Computed values

gaseous (cyclopentadienyl)tris(dimethylamido)hafnium (HfCp(NMe2)3), C atom (bonded to H, 2 C and Hf; one of 5 alike), isolated molecule; r2SCAN on r2SCAN+rVV10 geometries; atoms-in-molecules (AIM) charge on C in the ground state: -0.18 e; Bader charge on core-ionised C, counting the hole's positive charge: -1.28 e; range of initial-state C 1s core-level shifts among like atoms (max − min): 0.06 eV
β-Si3N4(0001) with 6.0 NH2 and 6.0 NH per nm², C atom (in C6H20N4Ta; bonded to 3 H and N; one of 6 alike) of the adsorbed product of the step N-Ta(NMe2)4* + NH3 → N-Ta(NH2)(NMe2)3* + HNMe2 (earlier: Ta(NMe2)5 binds at N-H and loses NMe2 as HNMe2), coverage 0.67 per nm²; r2SCAN on r2SCAN+rVV10 geometries (remark: the product may have lower forms); atoms-in-molecules (AIM) charge on C in the ground state: 0.40 e; Bader charge on core-ionised C, counting the hole's positive charge: -0.74 e; core-hole-induced increase in the adsorbate's Bader electron count (overestimates CT): 0.12; range of initial-state C 1s core-level shifts among like atoms (max − min): 0.37 eV
clean (110) surface of molybdenum, C atom (bonded to F and 2 C, and to Mo of the surface) of intact adsorbed hexafluorobutadiene, areal coverage of 0.89 per square nanometer; r2SCAN on r2SCAN+rVV10 geometries (remark: at best metastable, as a reacted form is lower); atoms-in-molecules (AIM) charge on C in the ground state: 0.53 e; Bader charge on core-ionised C, counting the hole's positive charge: -0.59 e; core-hole-induced increase in the adsorbate's Bader electron count (overestimates CT): 0.85
amorphous SiO2 with a surface OH density of 4.1 nm⁻², C atom (in a molecule with no bond to the surface; bonded to 3 H and C) of intact adsorbed Si(nPr)Cl3, areal coverage of 0.69 per square nanometer; r2SCAN on r2SCAN+rVV10 geometries (remark: one small patch, and a learned potential made the glass; the surface is metastable, as it has a lower form); atoms-in-molecules (AIM) charge on C in the ground state: -0.01 e; Bader charge on core-ionised C, counting the hole's positive charge: -1.13 e; core-hole-induced increase in the adsorbate's Bader electron count (overestimates CT): 0.06
amorphous HfO2 with a surface OH density of 6.7 nm⁻², C atom (bonded to 3 H and C; one of 3 alike) of intact adsorbed AlEt3, areal coverage of 0.84 per square nanometer; r2SCAN on r2SCAN+rVV10 geometries (remark: one small patch, and a learned potential made the glass); atoms-in-molecules (AIM) charge on C in the ground state: 0.00 e; Bader charge on core-ionised C, counting the hole's positive charge: -1.09 e; core-hole-induced increase in the adsorbate's Bader electron count (overestimates CT): 0.07; range of initial-state C 1s core-level shifts among like atoms (max − min): 0.23 eV
TiN(111) covered by 2/3 ML O + 1/3 ML OH, both on the N sites that continue the bulk lattice, C atom (in C6H19N2Si, which has no bond to the surface; bonded to 3 H and N; C-N 1.46 Å) of reacted SiMe2(NMe2)2 (turned into C6H19N2Si (with H from the slab, with no bond to the surface)), areal coverage of 1.08 per square nanometer; r2SCAN on r2SCAN+rVV10 geometries (remark: an idealized termination; other products may be lower); atoms-in-molecules (AIM) charge on C in the ground state: 0.30 e
Ru(0001) with 1 ML of H in fcc sites, C atom (in C9H24NO3Si, which has no bond to the surface; bonded to 2 H, C and Si) of reacted (3-aminopropyl)triethoxysilane (turned into C9H24NO3Si (with H from the slab, with no bond to the surface)), areal coverage of 0.63 per square nanometer; r2SCAN on r2SCAN+rVV10 geometries (remark: other products may be lower); atoms-in-molecules (AIM) charge on C in the ground state: -0.76 e
4H-carborundum [P6_3mc], nearest-neighbor Si_C–V_C pair, 4H structure, net charge 0, on one carbon site having 4 silicon atoms 1.89 Å away and another having 4 between 1.88 and 1.90 Å away; r²SCAN (remark: leaves out electrons in basins with no nucleus); 2-atom average of the C net atomic charge (Bader) at 3.3 Å from the defect center: -2.65 e; Bader charge on a single Si atom at 3.5 Å from the defect centre: 1.88 e; Bader charge on a single C atom at 4.0 Å from the defect centre: -2.74 e; Bader charge on a single C atom at 4.4 Å from the defect centre: -2.65 e
bare amorphous InGaZnO4, C atom (bonded to 3 H and C; one of 3 alike) of intact adsorbed dicobalt hexacarbonyl tert-butylacetylene, coverage 0.86 per nm²; r2SCAN on r2SCAN+rVV10 geometries (remark: one small patch, and a learned potential made the glass); atoms-in-molecules (AIM) charge on C in the ground state: 0.04 e; Bader charge on core-ionised C, counting the hole's positive charge: -1.10 e; core-hole-induced increase in the adsorbate's Bader electron count (overestimates CT): 0.08; range of initial-state C 1s core-level shifts among like atoms (max − min): 0.15 eV
bare Co(0001), C atom (bonded to 3 H and S) of intact adsorbed MeSH, coverage 1.19 per nm²; r2SCAN on r2SCAN+rVV10 geometries (remark: at best metastable, as a reacted form is lower); atoms-in-molecules (AIM) charge on C in the ground state: -0.14 e; Bader charge on core-ionised C, counting the hole's positive charge: -1.12 e; core-hole-induced increase in the adsorbate's Bader electron count (overestimates CT): 0.68
clean (100) surface of silicon with p(2×2) ordering of buckled dimers, C atom (bonded to 3 H and Si; one of 3 alike) of intact adsorbed SiMe3(OMe), areal coverage of 0.85 per square nanometer; r2SCAN on r2SCAN+rVV10 geometries (remark: at best metastable, as a reacted form is lower); atoms-in-molecules (AIM) charge on C in the ground state: -0.79 e; Bader charge on core-ionised C, counting the hole's positive charge: -1.45 e; core-hole-induced increase in the adsorbate's Bader electron count (overestimates CT): 0.15; range of initial-state C 1s core-level shifts among like atoms (max − min): 0.35 eV
clean (110) surface of tungsten, C atom (bonded to H and 2 C, and to W of the surface; C-C 1.45 to 1.46 Å, C-surface W 2.19 Å; one of 2 alike) of intact adsorbed pyridine, areal coverage of 0.88 per square nanometer; r2SCAN on r2SCAN+rVV10 geometries; atoms-in-molecules (AIM) charge on C in the ground state: -0.21 e; Bader charge on core-ionised C, counting the hole's positive charge: -1.26 e; core-hole-induced increase in the adsorbate's Bader electron count (overestimates CT): 0.84
RuAl [Pm-3m], interstitial C, most stable site, C next to 2 Al and 4 Ru; r²SCAN; q_Bader(C): -1.53 e; C Bader volume: 9.5 Å3
pristine (0001) facet of α-phase Al2O3, C atom (in CH3In; bonded to 3 H and In) of reacted InMe3 (split into CH3In (on O) and 2 × CH3 (on Al)), areal coverage of 0.73 per square nanometer; r2SCAN on r2SCAN+rVV10 geometries (remark: other products may be lower); atoms-in-molecules (AIM) charge on C in the ground state: -0.36 e; Bader charge on core-ionised C, counting the hole's positive charge: -1.20 e; core-hole-induced increase in the adsorbate's Bader electron count (overestimates CT): 0.21
clean (111) surface of iridium, C atom (bonded to 3 H and N; one of 6 alike) of intact adsorbed HfCp(NMe2)3, areal coverage of 0.98 per square nanometer; r2SCAN on r2SCAN+rVV10 geometries; atoms-in-molecules (AIM) charge on C in the ground state: 0.29 e; Bader charge on core-ionised C, counting the hole's positive charge: -0.80 e; core-hole-induced increase in the adsorbate's Bader electron count (overestimates CT): 0.58
clean (111) surface of rhodium, C atom (bonded to 3 H and Si; C-Si 1.89 Å) of intact adsorbed SiMe4, areal coverage of 1.01 per square nanometer; r2SCAN on r2SCAN+rVV10 geometries; atoms-in-molecules (AIM) charge on C in the ground state: -0.72 e; Bader charge on core-ionised C, counting the hole's positive charge: -1.44 e; core-hole-induced increase in the adsorbate's Bader electron count (overestimates CT): 0.36
gaseous trimethylaluminium (AlMe3), C atom (bonded to 3 H and Al; one of 3 alike), one molecule in free space; r2SCAN on r2SCAN+rVV10 geometries; atoms-in-molecules (AIM) charge on C in the ground state: -0.77 e; Bader charge on core-ionised C, counting the hole's positive charge: -1.38 e
bare NiAl(110) surface, C atom (bonded to 3 H and C; 4.0 Å above the adsorbate-free surface's top heavy atom) of intact adsorbed iPrOH, areal coverage of 1.08 per square nanometer; r2SCAN on r2SCAN+rVV10 geometries (remark: the hole is probably overscreened in this small cell; a charge-transfer final state, so the main line may lie higher); Bader charge on core-ionised C, counting the hole's positive charge: -1.14 e; core-hole-induced increase in the adsorbate's Bader electron count (overestimates CT): 0.41
clean Si-Co-Si trilayer-terminated CoSi2(111), C atom (bonded to H, O and 2 C) of intact adsorbed iPrOH, areal coverage of 0.91 per square nanometer; r2SCAN on r2SCAN+rVV10 geometries; atoms-in-molecules (AIM) charge on C in the ground state: 0.40 e; Bader charge on core-ionised C, counting the hole's positive charge: -0.67 e; core-hole-induced increase in the adsorbate's Bader electron count (overestimates CT): 0.48
OH-terminated m-ZrO2(-111) (4.5 bridging OH nm⁻²), C atom (in C9H17N2Zr; bonded to 3 H and N; one of 4 alike) of the adsorbed product of the step O-H* + ZrCp(NMe2)3 → O-Zr(C5H5)(NMe2)2* + HNMe2, areal coverage of 0.75 per square nanometer; r2SCAN on r2SCAN+rVV10 geometries (remark: the product may have lower forms); atoms-in-molecules (AIM) charge on C in the ground state: 0.37 e; Bader charge on core-ionised C, counting the hole's positive charge: -0.76 e; core-hole-induced increase in the adsorbate's Bader electron count (overestimates CT): 0.16; range of initial-state C 1s core-level shifts among like atoms (max − min): 0.25 eV
bare Ge(100), with buckled dimers (p(2×2)), C atom (bonded to 2 H, C and S) of intact adsorbed EtSH, coverage 0.78 per nm²; r2SCAN on r2SCAN+rVV10 geometries (remark: less sure, as electrons probably drifted into a level that the hole pulls down); Bader charge on core-ionised C, counting the hole's positive charge: -1.11 e; core-hole-induced increase in the adsorbate's Bader electron count (overestimates CT): 0.32
bare C54-TiSi2(001), C atom (in C4F3; bonded to F and C, and to Si of the surface) of reacted hexafluorobutadiene (split into C4F3 (on Si and Ti) and 3 × F (on Ti)), coverage 0.64 per nm²; r2SCAN on r2SCAN+rVV10 geometries (remark: the thin slab distorts; the surface is metastable, as it has a lower form; other products may be lower); atoms-in-molecules (AIM) charge on C in the ground state: -0.15 e; Bader charge on core-ionised C, counting the hole's positive charge: -0.79 e; core-hole-induced increase in the adsorbate's Bader electron count (overestimates CT): 0.82